| crystal | system | method | remark | result |
|---|---|---|---|---|
| bare θ-TaN(0001), ending in Ta | ordered monolayer of the carboxylic acid C11H5F17O2 (R-COOH → RCOO* + ½ H2, R = 1H,1H,2H,2H-perfluorodecyl) | optB88-vdW on rev-vdW-DF2 geometries | not checked against measurements; the uncoated surface has a lower, rebuilt form; a small difference, which magnifies errors; at one density or more, a carboxylate has bent over, and binds through its carbon too | reaction energy per added molecule (on going from 2.69 to 3.36 per nm², negative if favourable) -5.1 eV; reaction energy per added molecule (on going from 3.36 to 3.84 per nm², negative if favourable) -1.7 eV |
| reaction Ru(dmbd)(CO)3* → Ru(CH3C(CH2)C(CH2)CH2)(CO)3* + H* on Ru(10-15) precovered with 1.2 dmbd per nm² | 1.69 nm² cell, dmbd: 2,3-dimethylbutadiene | harmonic transition-state theory on optB88-vdW//rev-vdW-DF2 | the same calculation in rev-vdW-DF2 missed its lab check on clean surfaces' barriers; an adsorbed state may be short-lived; may be too fast, as any rise to the separated fragments isn't counted | log10 of the forward rate constant in s⁻¹ (200 °C) 1.0; log10 of the forward rate constant in s⁻¹ (300 °C) 2.7; log10 of the forward rate constant in s⁻¹ (400 °C) 3.9 |
| CH$_{2}$CCH$_{2}$ on CH$_{3}$-covered, Si-terminated NiSi$_{2}$(111) (CH$_{3}$ coverage 5.2 nm⁻²) | in-plane cell area 1.15 nm² | RPBE//rev-vdW-DF2 | the same calculation in rev-vdW-DF2 missed its lab check on clean surfaces | adsorption energy (negative if bound) -0.38 eV; change in adsorption energy from the clean surface (positive if weaker) 0.79 eV |
| Ta(110) clean surface | reaction F* + BF2* → BF3 (ligand's removal by a reducing agent's fragment; following BF3 → BF2* + F*; the grafted B is bonded to three Ta of the surface), A = 1.23 nm² per surface cell | r2SCAN+rVV10 | - | B-F distance at the transition state (a bond that the reaction forms) 1.57 Å; B-Ta distance at the transition state (a bond that the reaction breaks, shortest of 3) 2.58 Å; B-Ta distance at the transition state (a bond that the reaction breaks, longest of 3) 4.26 Å; F-Ta distance at the transition state (a bond that the reaction breaks, shortest of 4) 2.19 Å; F-Ta distance at the transition state (a bond that the reaction breaks, longest of 4) 3.29 Å; lower bound on the transition state's imaginary frequency 57 cm-1 |
| Si4O5N2 on Si(001) | Si atom (bonded to 1 O at 1.64 Å and 3 Si at 2.36 to 2.48 Å; 2.5 Å from the defect's centre; 1.1 Å into the Si from the interface) at a regular Si-Si bond with added F (charge -1; 1.0 Å into the Si from the interface) in a stack | r2SCAN ΔSCF on HSE06 geometries | atoms' shifts narrowly missed their lab check; one small model of the interface; atoms move off their sites; a bond of the stack has broken; the frozen core made Si's shifts 12% too large in test molecules | core-level Si 2p binding-energy shift (relative to the same atom without the defect) -0.53 eV |
| bare Ni(111) surface | ordered monolayer of the thiol C18H38S (R-SH → RS* + ½ H2, R = octadecyl), Γ = 3.85 molecules nm⁻², 1/cell | optB88-vdW on rev-vdW-DF2 geometries | this kind of calculation missed its lab check; such changes were mostly too negative; noisy by about 0.05 eV | change in work function on coating -1.79 eV |
| CH$_{4}$* → CH$_{3}$* + H* on Rh(211) at a CH$_{3}$ precoverage of 7.5 nm⁻² | in-plane cell area 1.07 nm² | optB88-vdW//rev-vdW-DF2 | the same calculation in rev-vdW-DF2 missed its lab check on clean surfaces' barriers | activation barrier from the adsorbed reactant 1.41 eV; reverse activation barrier from the separately adsorbed products 0.34 eV; energy of the transition state relative to the gas-phase reactant 1.23 eV; energy of the transition state less that on the clean surface, both relative to the gas 0.96 eV |
| Mo at the coherent Σ3 (112)[1$\bar{1}$0] twin STGB of W (bcc) | on W sites, solute coverage 1.36 atoms/nm² | r2SCAN + Landauer transport | this method missed its lab check on pure metals' clean boundaries; may not be converged | specific resistance added to the clean boundary's -0.008 fΩ m²; specific resistance 0.987 fΩ m²; mean electron reflection probability 45.3 %; Landauer conductance per area 0.4584 ×10¹⁵ S/m² |